Computed values

Calculations on Pb3O4 (Pbam) (-1.5% equibiaxial strain in (100)) with M06-SX yield a calculated lowest direct band-gap energy E_dir of 2.603 eV.